Computed values

At the HSE06+D3(BJ) level, S on O's site near the interface of amorphous HfO2 on monolayer MoS2 (1.4 Å into the amorphous HfO2 from interface 2, at a site bonded to 3 Hf) (remark: one site in one model; one charge is only metastable; the glass itself may hold the carrier; includes a wider rearrangement of the stack; not converged with the cell's size; an unsure charge correction; its depth differs with its charge; this method missed its lab check; includes rebonding) shows a vertical +5 → +4 transition level above the valence band maximum of monolayer MoS₂ of 1.24 eV, a structural relaxation energy after vertical charging, q = +5 to q = +4 of 1.34 eV and a mass-weighted displacement ΔQ between charge states +5 and +4 of 21.6 amu^½ Å.
At the HSE06+D3(BJ) level, Mo on Si's site near the interface of amorphous SiO2 on monolayer MoS2 (5.3 Å into the amorphous SiO2 from interface 2, at a site bonded to 4 O) (remark: one site in one model; this method missed its lab check; includes rebonding) shows a vertical +1 → 0 transition level above the valence band maximum of monolayer MoS₂ of 1.83 eV, a structural relaxation energy after vertical charging, q = +1 to q = 0 of 1.13 eV, a vertical 0 → +1 transition level above the valence band maximum of monolayer MoS₂ of 0.02 eV, a structural relaxation energy after vertical charging, q = 0 to q = +1 of 0.67 eV and a mass-weighted displacement ΔQ between charge states +1 and 0 of 7.9 amu^½ Å.